First-principles data

| Crystal | Case | Method | Remark | Result |
|---|---|---|---|---|
| a-HfO$_2$ (6.7 OH/nm²) | reaction [C8H17O3P]H* + HfCp(NMe2)3 → [C8H17O3P]Hf(C5H5)(NMe2)2* + HNMe2 (HfCp(NMe2)3 = (cyclopentadienyl)tris(dimethylamido)hafnium) at a full inhibitor layer of octylphosphonic acid (bound by OctPO3H2 + OH* → PC8H17O3* + H* + H2O; 5.0 per nm²), in-plane cell area 1.19 nm², pressure of the gas 10 Pa | transition-state theory on r²SCAN+rVV10 | not checked against measurements; from a constrained structure, not a true saddle; one patch of a glass that a learned potential made; the final products' energy is unknown; the reference layer relaxed to a lower form; with estimated vibrations | log10 of the site-normalized net reaction rate in s⁻¹ at 150 °C, with competing channels neglected -89.8; log10 of the site-normalized net reaction rate in s⁻¹ at 250 °C, with competing channels neglected -74.0; log10 of the site-normalized net reaction rate in s⁻¹ at 350 °C, with competing channels neglected -63.3 |
| pristine Cu(111) | reaction [C6H13S]* + Ru(tmm)(CO)3 → [C6H13S]Ru(tmm)(CO)2* + CO (Ru(tmm)(CO)3 = tricarbonyl(trimethylenemethane)ruthenium) at a full inhibitor layer of hexanethiol (bound by HexSH → C6H13S* + ½ H2; 6.1 per nm²), in-plane cell area 1.48 nm², pressure of the gas 10 Pa | transition-state theory on rev-vdW-DF2//r²SCAN+rVV10 | not checked against measurements; a structure isn't fully relaxed; from a constrained structure, not a true saddle; its electronic state is in doubt; the final products' energy is unknown; with estimated vibrations | log10 of the site-normalized net reaction rate in s⁻¹ at 150 °C, with competing channels neglected -113.1; log10 of the site-normalized net reaction rate in s⁻¹ at 250 °C, with competing channels neglected -91.7; log10 of the site-normalized net reaction rate in s⁻¹ at 350 °C, with competing channels neglected -77.2 |
| pristine W(110) | reaction [C4H9S]* + Hf(NMe2)4 → NMe2* + [C4H9S]Hf(NMe2)3 (Hf(NMe2)4 = tetrakis(dimethylamido)hafnium) at a full inhibitor layer of butanethiol (bound by BuSH → C4H9S* + ½ H2; 6.1 per nm²), 1.48 nm² supercell | r²SCAN+rVV10 | not checked against measurements; an inhibitor lifts off the surface, over an unknown barrier; from a constrained structure, not a true saddle | E$_{TS}$ − E(separated reactants) 7.94 eV; ΔE‡ (from the adsorbed state) 8.43 eV |
| bare (100) face of TiN | H2 adsorbed on a full inhibitor layer of benzenethiol (bound by PhSH → C6H5S* + ½ H2; 2.8 per nm²), in-plane cell area 1.78 nm², pressure of the gas 10 Pa | transition-state theory on optB88-vdW//r²SCAN+rVV10 | r2SCAN+rVV10 missed its lab check on layers' densities and losses | log10 of the equilibrium fractional coverage of the molecular (non-dissociated) precursor state at 250 °C, ignoring its reactions -9.2 |
| a-SiO$_2$ (4.1 OH/nm²) | reaction O-[C4H12NSi]* + Mo(NMe2)4 → O-Mo(NMe2)3* + [C4H12NSi]NMe2 (Mo(NMe2)4 = tetrakis(dimethylamido)molybdenum) at a full inhibitor layer of bis(dimethylamino)dimethylsilane (bound by SiMe2(NMe2)2 + H* → SiC4H12N* + C2H7N; 2.1 per nm²), 1.45 nm² supercell | r²SCAN+rVV10 | not checked against measurements; one patch of a glass that a learned potential made; the slab has a lower form | energy of the separated products relative to the separated reactants 0.39 eV |
| pristine Ru(0001) | reaction C6H9* + H2O → BuCCH + OH* at a full inhibitor layer of 1-hexyne (bound by BuCCH → C6H9* + ½ H2; 6.3 per nm²), 1.57 nm² supercell | r²SCAN+rVV10 | this method missed its lab check on layers' densities and losses; other bonds change too | energy of the adsorbed products relative to the separated reactants 0.45 eV; energy of the separated products relative to the separated reactants 2.38 eV; product desorption energy 1.93 eV |